clean AlSb(110), reaction GaCl3(g) → GaCl2* + Cl* (dissociative adsorption; GaCl2 goes to the Sb atom and Cl to the Al atom) at two bonded surface atoms (bare Al and bare Sb), 1.61 nm² cell by transition-state theory on rev-vdW-DF2//r²SCAN+rVV10 (remark: r2SCAN+rVV10 missed its lab check on barriers; the saddle may be that of another motion) => lg(k/s⁻¹), adsorbed state → TS, at 400 °C 9.5, lg(k/s⁻¹), adsorbed state → TS, at 550 °C 10.2, lg(k/s⁻¹), adsorbed state → TS, at 700 °C 10.7
α-cristobalite SiO₂(101) at a hydroxyl coverage of 4.9 nm⁻² (one OH per silanol Si), reaction O-Sn(tBu)(NMe2)2* + NH3 → O-Sn(tBu)(NH2)(NMe2)* + HNMe2 (co-reactant's ligand exchange; following O-H* + Sn(tBu)(NMe2)3 → O-Sn(tBu)(NMe2)2* + HNMe2; the grafted Sn is bonded to one O of the surface), 1.63 nm² cell by transition-state theory on r²SCAN+rVV10 (remark: this method missed its lab check on barriers; a lower path may exist) => log10(k_f/s⁻¹) at 300 °C starting from the adsorbed pre-reaction complex 5.5, log10(k_f/s⁻¹) at 400 °C starting from the adsorbed pre-reaction complex 6.4
(110)-oriented GaP surface, otherwise free of adsorbates, reaction SH* → S* + H* (decomposition of an adsorbed fragment; the group's H moves to a surface P atom that is three or more bonds from its site, and its S atom bonds to a surface Ga atom that is two bonds from its site) at two bonded surface atoms (Ga-SH and P-H), 1.25 nm² cell by transition-state theory on rev-vdW-DF2//r²SCAN+rVV10 (remark: r2SCAN+rVV10 missed its lab check on barriers) => log10 of the unimolecular rate constant in s⁻¹ from the start of the path, 400 °C 7.3, log10 of the unimolecular rate constant in s⁻¹ from the start of the path, 550 °C 8.1, log10 of the unimolecular rate constant in s⁻¹ from the start of the path, 700 °C 8.7
β-Si3N4(0001) with 6.0 NH2 and 6.0 NH per nm², reaction N-GaMe2* + NH3 + NH3 → N-GaMe(NH2)* + CH4 + NH3 (co-reactant's ligand exchange; following N-H* + GaMe3 → N-GaMe2* + CH4; the grafted Ga is bonded to one N and one NH2 of the surface), 1.50 nm² cell by transition-state theory on r²SCAN+rVV10 (remark: this method missed its lab check on barriers) => log10(k_f/s⁻¹) at 100 °C starting from the adsorbed pre-reaction complex -10.7, log10(k_f/s⁻¹) at 200 °C starting from the adsorbed pre-reaction complex -6.1, log10(k_f/s⁻¹) at 300 °C starting from the adsorbed pre-reaction complex -3.2, log10(k_f/s⁻¹) at 400 °C starting from the adsorbed pre-reaction complex -1.1
Ir(111) surface, no adsorbates or surface termination groups, reaction Et* → CH2=CH2* + H* (ligand's decomposition on a metal; following C2H6 → Et* + H), 1.02 nm² cell by transition-state theory on RPBE//r²SCAN+rVV10 => log10 k (k in s⁻¹) at 100 °C 5.4, log10 k (k in s⁻¹) at 200 °C 6.9, log10 k (k in s⁻¹) at 300 °C 7.9, log10 k (k in s⁻¹) at 400 °C 8.7
clean GaN(0001) with N adatoms, strained by −1.5% in its plane, reaction 2 N (adatoms) → N2(g) (desorption of a group V dimer) at two adatoms in neighbouring hollows (bare N and bare N), not counting the cost of moving one adatom there from the 2×2 pattern, 1.02 nm² cell by transition-state theory on HSE06-D3(BJ)//r²SCAN+rVV10 (remark: not checked against measurements; a spin crossing wasn't calculated; a structure isn't fully relaxed; its electronic state is in doubt; the forward barrier counts from a state in which a bond has already changed; the path was followed in a higher electronic state) => log10 k (s⁻¹) for barrier crossing starting from an intermediate, 700 °C -2.1, log10 k (s⁻¹) for barrier crossing starting from an intermediate, 900 °C 0.7, log10 k (s⁻¹) for barrier crossing starting from an intermediate, 1100 °C 2.6
H-passivated Ge(100)-(2×1), each dimer atom bonded to one H, reaction Ge-H* + AlCl3 → Ge-Cl* + AlHCl2 (ligand's swap with surface hydrogen), 1.28 nm² cell by transition-state theory on ωB97M-V//r²SCAN+rVV10 (remark: not checked against measurements; the products lie above the transition state) => lg(k/s⁻¹), adsorbed state → TS, at 400 °C 5.5
Si(100)-(2×1), with one H on each dimer atom, reaction Si-H* + AlCl3 → Si-Cl* + AlHCl2 (ligand's swap with surface hydrogen), 1.18 nm² cell by transition-state theory on HSE06-D3(BJ)//r²SCAN+rVV10 with a ωB97M-V cluster correction (remark: not checked against measurements; the products lie above the transition state) => log10(k_f/s⁻¹) at 300 °C starting from the adsorbed pre-reaction complex 4.5, log10(k_f/s⁻¹) at 400 °C starting from the adsorbed pre-reaction complex 5.6
clean Si(001) 2×1, reaction Ge2H6(g) → Ge2H5* + H* (dissociative adsorption) at neighbouring atoms of two dimers in one row (bare Ge and bare Ge), 2.36 nm² cell by transition-state theory on HSE06-D3(BJ)//r²SCAN+rVV10 (remark: r2SCAN+rVV10 missed its lab check on barriers) => lg(k/s⁻¹), adsorbed state → TS, at 800 °C 9.1, lg(k/s⁻¹), adsorbed state → TS, at 1000 °C 9.5
Al(111) surface, no adsorbates or surface termination groups, reaction SiHMe3 → SiMe3* + H* (dissociative adsorption), 1.10 nm² cell by transition-state theory on r²SCAN+rVV10 (remark: this method missed its lab check on barriers) => lg(k/s⁻¹), adsorbed state → TS, at 300 °C 6.1, lg(k/s⁻¹), adsorbed state → TS, at 400 °C 7.0
hydroxylated α-Al₂O₃(0001) surface (15.3 bridging OH nm⁻²), reaction O-H* + Sb(NMe2)3 → O-Sb(NMe2)2* + HNMe2 (first ligand exchange), 1.37 nm² cell by transition-state theory on r²SCAN+rVV10 (remark: this method missed its lab check on barriers) => lg(k/s⁻¹), adsorbed state → TS, at 100 °C 2.1, lg(k/s⁻¹), adsorbed state → TS, at 200 °C 4.1, lg(k/s⁻¹), adsorbed state → TS, at 300 °C 5.4, lg(k/s⁻¹), adsorbed state → TS, at 400 °C 6.3
Pt(111) surface, no adsorbates or surface termination groups, reaction WF5* → WF4* + F* (further dissociation; following WF6 → WF5* + F*; the grafted W is bonded to one Pt of the surface), 1.07 nm² cell by transition-state theory on RPBE//r²SCAN+rVV10 (remark: not checked against measurements; its electronic state is in doubt) => log10 k (k in s⁻¹) at 100 °C -3.2, log10 k (k in s⁻¹) at 200 °C 0.1, log10 k (k in s⁻¹) at 300 °C 2.1, log10 k (k in s⁻¹) at 400 °C 3.6
H-terminated 4H-SiC(0001) (one H per surface Si atom), etch step (*C)2Si(OH)2 + H2O(g) + H2O(g) → (*C)Si(OH)3 + *CH + H2O(g) (H2O breaking the Si-C back bond, with a second H2O as the proton's relay; once the site has reacted with 1 H2O), 0.98 nm² cell by transition-state theory on r²SCAN+rVV10 (remark: this method missed its lab check on barriers; a higher saddle may lie on the way; on the hexagonally stacked one of this polytype's two terraces) => log₁₀[k(25 °C)/s⁻¹] for reaction from the adsorbed complex -34.8, log₁₀[k(250 °C)/s⁻¹] for reaction from the adsorbed complex -15.4, log₁₀[k(600 °C)/s⁻¹] for reaction from the adsorbed complex -5.2
Co(0001) surface, no adsorbates or surface termination groups, reaction Ti(NMe2)3* → Ti(NMe2)2* + NMe2* (further dissociation; following Ti(NMe2)4 → Ti(NMe2)3* + NMe2*; the grafted Ti is bonded to three Co of the surface), 0.84 nm² cell by transition-state theory on rev-vdW-DF2//r²SCAN+rVV10 (remark: not checked against measurements) => log10 k (k in s⁻¹) at 100 °C -4.3, log10 k (k in s⁻¹) at 200 °C -0.8, log10 k (k in s⁻¹) at 300 °C 1.5, log10 k (k in s⁻¹) at 400 °C 3.1
α-AlF₃(011̄2) with one extra AlF₃ formula unit, ligand transfer F* + SiI(CH3)3 → I* + SiF(CH3)3, which hands I to the added Al atom (originally bonded to 5 F), 1.92 nm² cell by transition-state theory on r²SCAN+rVV10 (remark: this method missed its lab check on barriers; a higher saddle may lie on the way; a lower path may exist; the barrier may be largely the molecule's release from another site; the products lie above the transition state) => log10 of the rate coefficient in s⁻¹ for crossing the activation barrier from the adsorbed state, 150 °C -7.8, log10 of the rate coefficient in s⁻¹ for crossing the activation barrier from the adsorbed state, 250 °C -3.8, log10 of the rate coefficient in s⁻¹ for crossing the activation barrier from the adsorbed state, 350 °C -1.1
clean GaAs(001) with α-type c(4×4) reconstruction, reaction AsH2C(CH3)3(g) → AsHC(CH3)3* + H* (dissociative adsorption; AsHC(CH3)3 goes to the Ga atom and H to the As atom) at the two atoms of one dimer (bare Ga and bare As), the dimer is the middle one of its block, 1.28 nm² cell by transition-state theory on HSE06-D3(BJ)//r²SCAN+rVV10 (remark: r2SCAN+rVV10 missed its lab check on barriers) => lg(k/s⁻¹), adsorbed state → TS, at 400 °C 3.4, lg(k/s⁻¹), adsorbed state → TS, at 550 °C 5.1, lg(k/s⁻¹), adsorbed state → TS, at 700 °C 6.3
hydroxylated HfO₂ (monoclinic) (1̄11), 2.3 terminal + 2.3 bridging OH/nm^2, reaction O-Ta(NMe2)4* + H2O → O-Ta(NMe2)3(OH)* + HNMe2 (co-reactant's ligand exchange; following O-H* + Ta(NMe2)5 → O-Ta(NMe2)4* + HNMe2; the grafted Ta is bonded to one O and one OH of the surface), 1.31 nm² cell by transition-state theory on RPBE//r²SCAN+rVV10 (remark: r2SCAN+rVV10 missed its lab check on barriers; a barrierless path may exist; the barrier may be largely the molecule's release from another site) => lg(k/s⁻¹), adsorbed state → TS, at 400 °C 1.2
clean zincblende ZnS(110), etch step *SH + *SH → *S + H2S(g) (H2S forming from SH and a neighbouring SH; once the site has reacted with 2 HBr), 1.22 nm² cell by transition-state theory on r²SCAN+rVV10 (remark: not checked against measurements; the initial surface may have a lower form) => log10 k for crossing the barrier at 25 °C (k in s⁻¹) -6.6, log10 k for crossing the barrier at 250 °C (k in s⁻¹) 1.9, log10 k for crossing the barrier at 600 °C (k in s⁻¹) 6.5
bare W(110), reaction NMe2* → NMe* + CH3* (ligand's decomposition on a metal; following HNMe2 → NMe2* + H), 1.13 nm² cell by transition-state theory on RPBE//r²SCAN+rVV10 (remark: not checked against measurements) => log10 k (k in s⁻¹) at 100 °C -3.7, log10 k (k in s⁻¹) at 200 °C -0.1, log10 k (k in s⁻¹) at 300 °C 2.3, log10 k (k in s⁻¹) at 400 °C 3.9
hydroxylated wurtzite ZnO(0001), with 5.6 bridging OH per nm², reaction O-H* + O-ZnCl* → (O)2Zn* + HCl (later ligand exchange; following O-H* + ZnCl2 → O-ZnCl* + HCl; the grafted Zn is bonded to one O and one OH of the surface), 1.08 nm² cell by transition-state theory on RPBE//r²SCAN+rVV10 (remark: r2SCAN+rVV10 missed its lab check on barriers; the polar slab has an unscreened field; the saddle may be that of another motion) => log₁₀ k at 100 °C (barrier crossing, k in s⁻¹) -15.3, log₁₀ k at 200 °C (barrier crossing, k in s⁻¹) -9.1, log₁₀ k at 300 °C (barrier crossing, k in s⁻¹) -5.1, log₁₀ k at 400 °C (barrier crossing, k in s⁻¹) -2.2
(0001) surface of LaF₃, ligand transfer F* + AlCl2(CH3) → Cl* + AlFCl(CH3), which hands Cl to a top La atom (originally bonded to 9 F), 1.33 nm² cell by transition-state theory on ωB97M-V//r²SCAN+rVV10 (remark: r2SCAN+rVV10 missed its lab check on barriers; a higher saddle may lie on the way; a lower path may exist; other bonds change too; the products lie above the transition state) => log10 of the rate coefficient in s⁻¹ for crossing the activation barrier from the adsorbed state, 150 °C 2.2, log10 of the rate coefficient in s⁻¹ for crossing the activation barrier from the adsorbed state, 250 °C 4.1, log10 of the rate coefficient in s⁻¹ for crossing the activation barrier from the adsorbed state, 350 °C 5.4